Formula; Space group; System; Method; Remark; Formation energy [eV]
trigonal AlCoFe7Nb3; No. 156; neutral niobium vacancy (next to 3 Al, 3 Co, 9 Fe and 1 Nb), 36-atom cell, from the pure elements; r2SCAN meta-GGA; not the ground state; 3.43
MnPd3; P63/mmc; neutral O interstitial, 24-atom cell, Mn-rich; HSE06 hybrid DFT; doubtful: it includes the strain energy of another functional's geometry; 0.20
hexagonal BiGa5Sr5; No. 187; neutral strontium vacancy (5-fold site), 33-atom cell, from the pure elements; r2SCAN meta-GGA; -; 1.47
tetragonal Pt14MoV; No. 123; neutral hydrogen in an interstitial position, 32-atom cell, from the pure elements; DFT (PBEsol); -; 0.38
monoclinic ordered Sr0.5Ca0.5SnTe2; No. 10; neutral tin vacancy (site 1 of 2), 32-atom cell, from the pure elements; DFT-LDA; doubtful: it includes the strain energy of another functional's geometry; 2.23
triclinic ordered Ga0.75Al0.25P0.875Sb0.125; No. 1; neutral gallium on the phosphorus site (site 7 of 7), 32-atom cell, from the pure elements; DFT (PBEsol); -; 2.32
Ba2MgPd4Sb3; P-4m2; neutral B interstitial, 30-atom cell, from the pure elements; HSE06 hybrid DFT; doubtful: it includes the strain energy of another functional's geometry; 2.44
cubic Co4FeNb; No. 216; neutral cobalt vacancy, 24-atom cell, from the pure elements; DFT (PBEsol); -; 1.54
trigonal Ge4Si5C3; No. 156; neutral silicon vacancy (site 2 of 5), 48-atom cell, from the pure elements; DFT (PBEsol); -; 3.44
triclinic GaAsS3Se; No. 1; neutral selenium on the sulfur site (site 3 of 3), 36-atom cell, from the pure elements; WC; doubtful: it includes the strain energy of another functional's geometry; 0.16
monoclinic Ni4Zr3Ge2Si2; No. 12; neutral hydrogen in an interstitial position, 33-atom cell, from the pure elements; HSE06 hybrid DFT; doubtful: it includes the strain energy of another functional's geometry; 0.64
rhombohedral InSbGeTe4; No. 160; neutral antimony vacancy, 28-atom cell, from the pure elements; DFT-LDA; doubtful: it includes the strain energy of another functional's geometry; 2.01